First-principles data

With DFT-r2SCAN, we obtain for a substitutional Ag impurity at the Hf site (Ag_{Hf}) in ferroelectric orthorhombic hafnium dioxide (remark: the spin is unsure) a unpaired electrons (charge +1) of 0.0, a unpaired electrons (charge 0) of 1, a unpaired electrons (charge -2) of 1, a unpaired electrons (charge -3) of 0.0, a local moment on the Ag atom (charge 0, in its PAW sphere) of 0.22 μB and a local moment on the Ag atom (charge -2, in its PAW sphere) of 0.48 μB.
Calculations on substitutional Cu on Al sites at the Σ3 (112)[11̄0] STGB in CsCl-structured RuAl (solute coverage of 1.15 nm⁻²) with RPBE (remark: not checked against measurements; a lower, rearranged form isn't counted) yield a segregation energy from the same sort of site in bulk RuAl (negative if bound) (most stable site) of -0.34 eV.
With rev-vdW-DF2, we obtain for SiH₂Cl adsorbed on the Mo (111) facet a net Bader charge on the adsorbate of -0.85 e, a work function change on adsorption (one adsorbate per 1.2 nm²) of 0.22 eV and a highest harmonic wavenumber of the adsorbate of 1430 cm-1.
With r²SCAN molecular dynamics, we obtain for the recoil ejection of SiCl3 from the surface of initially bare Si(100), with buckled dimers (p(2×2)), then modified (added HCl: 6.8 per nm²) (kick along the outward normal to the group SiCl3 as a whole, which has 1 Si-Si bond to the surface and whose Si lies 1.03 Å below the highest atom, 1.18 nm² cell at 0 K, one trajectory after a recoil of 4.343 eV) a force pulling the SiCl3 back (at 22.79 fs) of 1.95 eV/Å, a force pulling the SiCl3 back (at 44.79 fs) of 2.10 eV/Å, a force pulling the SiCl3 back (at 73.39 fs) of 2.13 eV/Å, a force pulling the SiCl3 back (at 112.99 fs) of 1.85 eV/Å and a force pulling the SiCl3 back (at 200.99 fs) of 0.21 eV/Å.